Cd3Mg2S5 (R3m)
functional: r2SCAN
mass density: 3.731 g/cm^3
average nearest-neighbour interatomic distance: 2.493 Å
unit-cell edge length a: 4.096 Å
lattice parameter c: 50.19 Å
average distance from the Mg site to its 4 nearest neighbors: 2.473 Å

Hg2SSe (I-42d)
functional: r2SCAN
mass density: 7.666 g/cm^3
unit-cell edge length a: 6.057 Å
average distance from the Hg site to its 4 nearest neighbors: 2.623 Å